DFT results

CH adsorbed on Ru/Si-terminated CsCl-type RuSi(110) precovered with 14.4 Si per nm², 0.97 nm² cell by r2SCAN+rVV10//rev-vdW-DF2 (remark: the same calculation in rev-vdW-DF2 missed its lab check on clean surfaces; the surface itself rearranges; an adsorbed state may be short-lived) -> formation energy relative to CH$_4$(g) and H$_2$(g) 0.66 eV, weakening of adsorption relative to the clean surface (positive if weaker) -1.03 eV
amorphous In$_2$O$_3$ containing an Cl_i defect, at a site where it rests at charge -1 as a chloride ion, with Cl bonded to In at 2.62 Å, In at 2.68 Å, In at 2.88 Å, Fermi level at the conduction band minimum, against ½Cl2 by HISS (remark: a learned potential made the glass; not checked against measurements; one site in one model; a lower form exists; includes a lasting rearrangement of the glass) -> E$_f$ (q = -1) -0.52 eV
interstitial Cl in amorphous In-Ga-Zn oxide (In:Ga:Zn = 5:1:6), mean over sites, Fermi level at the conduction band minimum, against ½Cl2 by HSE (remark: a learned potential made the glass; not checked against measurements) -> E$_f$ (q = -1) -0.54 eV
adsorbed Co(CO) on CoAl(110) (mixed Al/Co termination, Al(CH$_3$) precoverage 6.6 nm⁻²), 0.91 nm² cell by RPBE//rev-vdW-DF2 (remark: the same calculation in rev-vdW-DF2 missed its lab check on clean surfaces) -> E$_{form}$ using solid Co and CH$_4$, H$_2$O and H$_2$ gases as references 1.39 eV, weakening of adsorption relative to the clean surface (positive if weaker) -0.72 eV
B* on Rh(211) with 11.2 pre-adsorbed B* per nm², 1.78 nm² cell by optB88-vdW//rev-vdW-DF2 (remark: the same calculation in rev-vdW-DF2 missed its lab check on clean surfaces) -> formation energy relative to BH$_3$(g) and H$_2$(g) -1.06 eV
C$_2$H$_5$ on Ru(0001) with 11.8 preadsorbed F atoms per nm², 1.02 nm² cell by r2SCAN+rVV10//rev-vdW-DF2 (remark: the same calculation in rev-vdW-DF2 missed its lab check on clean surfaces; the layer rearranges into a higher form than its reference, and a lower one may exist) -> formation energy relative to CH$_4$(g) and H$_2$(g) 1.50 eV, weakening of adsorption relative to the clean surface (positive if weaker) 0.79 eV
CHCCHCHCHC adsorbate on the Al/Ru-terminated RuAl(110) facet by optB88-vdW//rev-vdW-DF2 (remark: the same calculation in rev-vdW-DF2 missed its lab check) -> formation energy relative to CH$_4$(g) and H$_2$(g) 5.67 eV
adsorbed H atom on the Si-terminated NiSi$_2$(111) surface precovered with 6.1 I atoms/nm², 1.15 nm² cell by r2SCAN+rVV10//rev-vdW-DF2 (remark: the same calculation in rev-vdW-DF2 missed its lab check on clean surfaces) -> formation energy E$_f$ with respect to gaseous H$_2$ -0.41 eV, weakening of adsorption relative to the clean surface (positive if weaker) 0.01 eV
adsorbed CH$_2$CCH on RhAl(110) (mixed Al/Rh termination, Al(CH$_3$) precoverage 5.9 nm⁻²), 1.01 nm² cell by RPBE//rev-vdW-DF2 (remark: the same calculation in rev-vdW-DF2 missed its lab check on clean surfaces; an adsorbed state may be short-lived) -> formation energy relative to CH$_4$(g) and H$_2$(g) 6.56 eV, weakening of adsorption relative to the clean surface (positive if weaker) 2.25 eV
an O vacancy holding one H in amorphous Sn-Zn oxide (Sn:Zn = 1:1), mean over sites, Fermi level at the conduction band minimum, against ½O2 and ½H2 by HISS (remark: a learned potential made the glass; not checked against measurements) -> E$_f$ (q = +1) 3.61 eV
gallium on the silicon site near the interface of Si$_3$N$_4$ on polar-face GaN, 5.0 Å into the amorphous Si3N4 from interface 2, the N face, (000-1), of GaN against Si3N4, at a site bonded to 4 N, Fermi level at the VBM of GaN, against α-Ga and Si by HSE (remark: one site in one model; a hybrid's energy for a metal is a doubtful reference; not checked against measurements) -> E$_f$ (q = +1) 0.10 eV, E$_f$ (q = 0) 2.08 eV, E$_f$ (q = -1) 4.23 eV
near-interface V_As in a pseudomorphic In$_{0.5}$Al$_{0.5}$As/In$_{0.5}$Ga$_{0.5}$As(001) heterostructure, 9.5 Å into the In0.5Ga0.5As from interface 2, at a site bonded to 2 Ga + 2 In, Fermi level at the VBM of In0.5Ga0.5As, against grey As by HISS (remark: one site in one model; not checked against measurements) -> E$_f$ (q = +3) 2.53 eV, E$_f$ (q = +2) 2.70 eV, E$_f$ (q = +1) 2.30 eV, E$_f$ (q = 0) 3.29 eV, E$_f$ (q = -2) 5.66 eV
interstitial O in amorphous InGaZnO4, at a site where it rests at charge 0 as a peroxide ion, with O bonded to Ga at 1.87 Å, Zn at 2.24 Å, and O bonded to Zn at 2.02 Å, Zn at 2.17 Å, In at 2.31 Å, Fermi level at the conduction band minimum, against ½O2 by HISS (remark: a learned potential made the glass; not checked against measurements, and a related check on crystals missed; one site in one model) -> E$_f$ (q = -2) -1.79 eV
SiH2CH3 adsorbed on Si-terminated C54-TiSi2(111) precovered with 1.7 C6H6 per nm², 1.82 nm² cell by r2SCAN+rVV10//rev-vdW-DF2 (remark: the same calculation in rev-vdW-DF2 missed its lab check on clean surfaces) -> energy of formation from CH$_4$(g), SiH$_4$(g) and H$_2$(g) -0.32 eV
F_O in amorphous In-Zn oxide (In:Zn = 1:2), at an O site originally bonded to Zn at 1.95 Å, In at 2.15 Å, In at 2.23 Å, Zn at 2.46 Å, In at 2.48 Å, Fermi level at the conduction band minimum, against ½F2 and ½O2 by HISS (remark: a learned potential made the glass; not checked against measurements; one site in one model) -> E$_f$ (q = +1) -1.64 eV
CHCCCHCCHO/Ir(100) by rev-vdW-DF2 (remark: this method missed its lab check) -> energy of formation from CH$_4$(g), H$_2$O(g) and H$_2$(g) 5.74 eV
H interstitial at SiO$_2$/4H-SiC interfaces on the two polar faces, 3.1 Å into the amorphous SiO2 from interface 2, the C face, (000-1), of 4H-SiC against SiO2, bonded to 1 O at charge +1, bonded to 1 O at charge -1, Fermi level at the VBM of 4H-SiC, against H2 molecules by HSE (remark: one site in one model; its rebonding leaves an atom further out short of a bond; not checked against measurements) -> E$_f$ (q = +1) -1.38 eV
CH$_3$CHCHC adsorbed on the Si-terminated (10-11) surface of hexagonal MoSi$_2$ by RPBE//rev-vdW-DF2 (remark: the same calculation in rev-vdW-DF2 missed its lab check) -> formation energy relative to CH$_4$(g) and H$_2$(g) 4.93 eV
HfBr adsorbate on the Hf/N-terminated HfN(100) facet by rev-vdW-DF2 (remark: this method missed its lab check) -> formation energy referenced to solid Hf and gas-phase HBr and H$_2$ -0.84 eV
interstitial H near the interface of SiO2 on Si(111), 0.8 Å into the Si from interface 1, bonded to 2 Si at charge +1, bonded to 1 Si at charge -1, Fermi level at the VBM of Si, against H2 molecules by r²SCAN (remark: one site in one model; not checked against measurements) -> E$_f$ (q = +1) 0.78 eV, E$_f$ (q = 0) 1.54 eV
CHCHNH adsorbed on Al-terminated Ni2Al3(10-11) by optB88-vdW//rev-vdW-DF2 (remark: the same calculation in rev-vdW-DF2 missed its lab check) -> energy of formation from CH$_4$(g), NH$_3$(g) and H$_2$(g) 0.76 eV
CH$_3$COH/Pt(111) by optB88-vdW//rev-vdW-DF2 (remark: the same calculation in rev-vdW-DF2 missed its lab check) -> energy of formation from CH$_4$(g), H$_2$O(g) and H$_2$(g) 1.19 eV
interstitial O near the interface of amorphous HfO2 on amorphous InGa3Zn2O8, 0.7 Å into the amorphous HfO2 from interface 1, bonded to 2 O at charge +2, bonded to 2 Hf + 2 Zn at charge -2, Fermi level at the VBM of amorphous InGa3Zn2O8, against O2 molecules by HISS (remark: one site in one model; not converged with the cell's size; not checked against measurements) -> E$_f$ (q = +2) -2.85 eV, E$_f$ (q = +1) -1.20 eV
SiBrCl$_2$ adsorbate on the Si-terminated (021) surface of ZrSi$_2$ (axis setting c < a < b) by optB88-vdW//rev-vdW-DF2 (remark: the same calculation in rev-vdW-DF2 missed its lab check) -> E$_{form}$ using HCl, SiH$_4$, HBr and H$_2$ gases as references -3.65 eV
a P vacancy near the interface of Al2O3 on In-terminated InP(001), 2.0 Å into the InP from interface 1, the upper cation-terminated (001) face of InP against Al2O3, at a site bonded to 4 In, Fermi level at the VBM of InP, against black P by HISS (remark: one site in one model; includes a wider rearrangement of the stack; not checked against measurements) -> E$_f$ (q = +1) 0.74 eV
CCCHCHCC adsorbate on the Si/Ti-terminated Ti$_5$Si$_3$(0001) facet by rev-vdW-DF2 (remark: this method missed its lab check; the program warned about an electronic state) -> formation energy relative to CH$_4$(g) and H$_2$(g) 6.47 eV
near-interface O vacancy in Al$_2$O$_3$/In$_{0.5}$Ga$_{0.5}$As(110), 0.8 Å into the amorphous Al2O3 from interface 2, the lower (110) face of In0.5Ga0.5As against Al2O3, at a site bonded to 2 Al + 1 Ga, Fermi level at the VBM of In0.5Ga0.5As, against O2 molecules by HSE (remark: one site in one model; not converged with the cell's size; not checked against measurements) -> E$_f$ (q = -2) 7.50 eV
Mo(PF3)5 adsorbed on Mo/N-terminated β-Mo2N(001) by RPBE//rev-vdW-DF2 (remark: the same calculation in rev-vdW-DF2 missed its lab check; some starts fell apart, so it may be short-lived) -> E$_{form}$ using solid Mo and HF, PH$_3$ and H$_2$ gases as references -6.36 eV
O vacancy in the vicinity of the a-SiO$_2$/a-ZrO$_2$ interface, 5.6 Å into the amorphous SiO2 from interface 2, at a site bonded to 2 Si, Fermi level at the VBM of amorphous ZrO2, against O2 molecules by r²SCAN (remark: one site in one model; includes a wider rearrangement of the stack; not checked against measurements) -> E$_f$ (q = +1) 3.48 eV
chlorine interstitial defect in amorphous In-Ga-Zn oxide of metal composition In:Ga:Zn = 2:2:1, at a site where it rests at charge -1 as a chloride ion, with Cl bonded to In at 2.54 Å, Fermi level at the conduction band minimum, against ½Cl2 by DD-PBE0 (remark: a learned potential made the glass; not checked against measurements; one site in one model; includes a lasting rearrangement of the glass) -> E$_f$ (q = -1) -1.87 eV
oxygen interstitial defect in amorphous In-Ga-Zn oxide of metal composition In:Ga:Zn = 3:1:1, at a site where it rests at charge 0 as a peroxide ion, with O bonded to Zn at 2.00 Å, In at 2.19 Å, In at 2.21 Å, and O bonded to In at 2.33 Å, In at 2.42 Å, Zn at 2.50 Å, In at 2.55 Å, Fermi level at the conduction band minimum, against ½O2 by HSE06 (relaxed in HSE06) (remark: a learned potential made the glass; not checked against measurements, and a related check on crystals missed; one site in one model; includes a lasting rearrangement of the glass) -> E$_f$ (q = -2) -0.47 eV
interstitial O near the interface of amorphous HfO2 on amorphous Al2O3, 3.1 Å into the amorphous HfO2 from interface 1, bonded to 2 Hf + 1 O at charge +2, bonded to 3 Hf at charge -2, Fermi level at the VBM of amorphous HfO2, against O2 molecules by HSE (remark: one site in one model; not checked against measurements) -> E$_f$ (q = +1) 0.15 eV